DFT results

Calculations on chalcopyrite AgAlS<sub>2</sub> in I-42d, no. 122 with SevenNet-l3i5+D3(BJ) (machine-learned potential) yield an energy of formation of -0.82 eV per atom. Calculations on a neutral H interstitial in NiPtF6 in R-3 (32-atom cell) with DFT (LDA) yield a largest shift of a host atom of 0.256 Å.